DFT results

| Compound | Symmetry | Functional | Result |
|---|---|---|---|
| monoclinic Zr₂BeP | P2₁/m, #11 | r²SCAN | d_NN(Be–P) 2.21 Å; d_NN(Zr–Be) 2.67 Å |
| hexagonal Hf₆FeIn₂ | P6̄2m, #189 | r²SCAN | 11 component of the elastic stiffness tensor in Voigt notation 174 GPa; 12 component of the elastic stiffness tensor in Voigt notation 94.5 GPa; 13 component of the elastic stiffness tensor in Voigt notation 76.7 GPa; 33 component of the elastic stiffness tensor in Voigt notation 177 GPa; 44 component of the elastic stiffness tensor in Voigt notation 75.0 GPa |
| triclinic Co₂MnTi₃(PO₄)₆ | P1, #1 | r2SCAN+U | V/N 12.2 A^3/atom |
| Rb2TlVSe4 | I-42m | r2SCAN+rVV10 | formation enthalpy -1.03 eV/atom |